First-principles data

| Formula | Space group | Method | εs |
|---|---|---|---|
| defect chalcopyrite cadmium gallium telluride | I-4 | r²SCANh | 10.8 |
| barium metaantimonate | P-31m | PBE0 | 9.3 |